Computed values

Zr₂ZnGa (space group P4/mmm, #123)
functional: GGA-PBEsol
density of states N(E) averaged over approximately EF ± 0.2 eV: 0.765 states/eV per atom
Fermi velocity averaged over the Fermi surface: 3.430 10⁵ m/s
Voigt–Reuss–Hill shear modulus: 43.77 GPa
E_VRH: 116.4 GPa
second-order elastic constant C11: 139.7 GPa
second-order elastic constant C12: 103.2 GPa

InRh₂NiC (space group P4/mmm, #123)
functional: vdW-DF-cx
density of states N(E) averaged over approximately EF ± 0.2 eV: 0.692 states/eV per atom

Zr₂RuIn (space group P4/mmm, #123)
functional: vdW-DF2
density of states N(E) averaged over approximately EF ± 0.2 eV: 0.973 states/eV per atom
Fermi velocity averaged over the Fermi surface: 2.350 10⁵ m/s

ZnSnSb2 (space group R3m)
functional: AM05
density of states N(E) averaged over approximately EF ± 0.2 eV: 0.132 states/eV per atom

Au₂SiSb (space group R-3m, #166), constrained to the Au₂GeSb lattice
functional: HSE
density of states N(E) averaged over approximately EF ± 0.2 eV: 0.369 states/eV per atom
Fermi velocity averaged over the Fermi surface: 11.79 10⁵ m/s

SrMgAgAl₂ (space group Imm2, #44), constrained to the SrMgInAl₂ lattice
functional: DFT-LDA
density of states N(E) averaged over approximately EF ± 0.2 eV: 0.548 states/eV per atom

Ti₄CP₂N (space group P-3m1, #164)
functional: DFT-LDA
density of states N(E) averaged over approximately EF ± 0.2 eV: 0.467 states/eV per atom

ordered TiSe₀.₅S₀.₅ (space group Imma, #74), constrained to the Zr₂SeS lattice
functional: r²SCAN
remark: doubtful
density of states N(E) averaged over approximately EF ± 0.2 eV: 0.919 states/eV per atom

CaBiN (space group Pmmn)
functional: SCAN+rVV10
density of states N(E) averaged over approximately EF ± 0.2 eV: 0.142 states/eV per atom

L10 VRh
functional: OFR2
density of states N(E) averaged over approximately EF ± 0.2 eV: 1.071 states/eV per atom
Fermi velocity averaged over the Fermi surface: 4.411 10⁵ m/s

YSc₂Ni₃ (space group P4/mmm, #123)
functional: rev-vdW-DF2
density of states N(E) averaged over approximately EF ± 0.2 eV: 0.684 states/eV per atom

VNi (space group P2₁/m, #11), under uniaxial strain of +0.8% in the [010] direction
functional: HSE12s
density of states N(E) averaged over approximately EF ± 0.2 eV: 0.846 states/eV per atom
Fermi velocity averaged over the Fermi surface: 3.586 10⁵ m/s
E_strained − E_unstrained: 0.705 meV per atom
uniaxial stress σ (positive in tension): 2.168 GPa

ordered Zr₀.₅Ti₁.₅Ge (space group I4mm, #107)
functional: HSE
density of states N(E) averaged over approximately EF ± 0.2 eV: 0.752 states/eV per atom

AgCu₂Sn₂ (space group P-6m2, #187)
functional: DFT-LDA
density of states N(E) averaged over approximately EF ± 0.2 eV: 0.371 states/eV per atom

Hf₂S (dihafnium sulfide) (space group P6₃/mmc, #194)
functional: optPBE-vdW
remark: doubtful
density of states N(E) averaged over approximately EF ± 0.2 eV: 0.483 states/eV per atom

LuOsH₆ (space group R-3m, #166)
functional: r²SCAN+SOC
density of states N(E) averaged over approximately EF ± 0.2 eV: 0.122 states/eV per atom
max. atomic spin moment ms: 0.767 μB
largest absolute orbital contribution to an atom's magnetic moment: 0.010 μB

Ti₂Se (space group P4/nmm, #129)
functional: optB88-vdW
density of states N(E) averaged over approximately EF ± 0.2 eV: 1.032 states/eV per atom

Ti3MoCo2 (space group Fmm2)
functional: GGA-PBEsol
density of states N(E) averaged over approximately EF ± 0.2 eV: 1.263 states/eV per atom
Voigt–Reuss–Hill shear modulus: 38.31 GPa
E_VRH: 107.6 GPa
isotropically averaged Drude plasma energy: 2.491 eV
direction-averaged ρλ: 14.27 10⁻¹⁶ Ω m²
Voigt-Reuss-Hill Poisson ratio ν_VRH: 0.404

ZrRhPdCu (space group Pmmm, #47)
functional: GGA-PBEsol
density of states N(E) averaged over approximately EF ± 0.2 eV: 0.206 states/eV per atom
Fermi velocity averaged over the Fermi surface: 3.995 10⁵ m/s
Voigt–Reuss–Hill shear modulus: 88.18 GPa
E_VRH: 229.7 GPa
isotropically averaged Drude plasma energy: 2.872 eV
direction-averaged ρλ: 35.97 10⁻¹⁶ Ω m²

Hf₂CuRh (space group P4/mmm, #123)
functional: r²SCAN
density of states N(E) averaged over approximately EF ± 0.2 eV: 0.906 states/eV per atom
Fermi velocity averaged over the Fermi surface: 3.742 10⁵ m/s

MgYSn2 (space group P4/mmm), +2.25% shear strain between [001] and [110]
functional: GGA-PBEsol
density of states N(E) averaged over approximately EF ± 0.2 eV: 0.465 states/eV per atom
Fermi velocity averaged over the Fermi surface: 6.914 10⁵ m/s
E_strained − E_unstrained: 1.186 meV per atom
stress in shear: 0.692 GPa

La₂AsTe (space group R-3m, #166)
functional: HSE
density of states N(E) averaged over approximately EF ± 0.2 eV: 0.365 states/eV per atom
Fermi velocity averaged over the Fermi surface: 6.437 10⁵ m/s

Mg4PdTl (space group I422)
functional: HSE
density of states N(E) averaged over approximately EF ± 0.2 eV: 0.296 states/eV per atom

AuCuSn (space group I4/mmm, #139)
functional: GGA-PBEsol
density of states N(E) averaged over approximately EF ± 0.2 eV: 0.296 states/eV per atom
Voigt–Reuss–Hill shear modulus: 34.23 GPa
E_VRH: 92.99 GPa
second-order elastic constant C11: 142.5 GPa
second-order elastic constant C12: 79.18 GPa
second-order elastic constant C13: 93.40 GPa

SrAg2Ga (space group R-3m), +0.8% uniaxial strain along [1-100]
functional: OFR2
density of states N(E) averaged over approximately EF ± 0.2 eV: 0.488 states/eV per atom
Fermi velocity averaged over the Fermi surface: 6.869 10⁵ m/s

ordered Mo₀.₅W₀.₅Ge₂ (space group Cmmm, #65), at a pressure of 9 GPa
functional: WC
density of states N(E) averaged over approximately EF ± 0.2 eV: 0.239 states/eV per atom

NiGe₂ (nickel digermanide) (space group Fm-3m, #225), constrained to the NiSi₂ lattice
functional: r²SCAN
density of states N(E) averaged over approximately EF ± 0.2 eV: 0.285 states/eV per atom
Fermi velocity averaged over the Fermi surface: 8.341 10⁵ m/s
max. atomic spin moment ms: 0.000 μB
isotropically averaged Drude plasma energy: 6.727 eV
direction-averaged ρλ: 10.53 10⁻¹⁶ Ω m²

CrGa₂S₄ (space group P-3m1, #164)
functional: r²SCAN
density of states N(E) averaged over approximately EF ± 0.2 eV: 0.507 states/eV per atom
spin polarisation near the Fermi level: 78.14 %
max. atomic spin moment ms: 3.643 μB

Co₂PtPdSi₂ (space group P4mm, #99), under uniaxial strain of +0.75% in the [110] direction
functional: SCAN
density of states N(E) averaged over approximately EF ± 0.2 eV: 0.671 states/eV per atom

Sc2SbTe (space group R-3m)
functional: SCAN+rVV10
density of states N(E) averaged over approximately EF ± 0.2 eV: 0.501 states/eV per atom
Fermi velocity averaged over the Fermi surface: 5.035 10⁵ m/s

Ag2Au2SnSb (space group P4mm)
functional: HISS+SOC
density of states N(E) averaged over approximately EF ± 0.2 eV: 0.244 states/eV per atom

Zr₃SSe₃Te₂ (space group P3m1, #156)
functional: BEEF-vdW
density of states N(E) averaged over approximately EF ± 0.2 eV: 0.260 states/eV per atom